Calculations on InAlSc<sub>3</sub>N<sub>5</sub> (P2/m, monoclinic) with PET-MAD-S 1.6 (machine-learned potential) yield an isotropic shear modulus μ (Hill approximation) of 143.0 GPa, an E<sub>Hill</sub> of 349.2 GPa, a highest Gamma-point phonon wavenumber of the calculated cell of 748.9 cm⁻¹, a mixing energy relative to Sc<sub>3</sub>In<sub>2</sub>N<sub>5</sub> and Sc<sub>3</sub>Al<sub>2</sub>N<sub>5</sub> in the R-3m structure of 38.82 meV/atom, a polycrystalline Poisson's ratio ν (Hill average) of 0.221 and a longitudinal wave velocity of the polycrystalline aggregate of 8.719 km s⁻¹.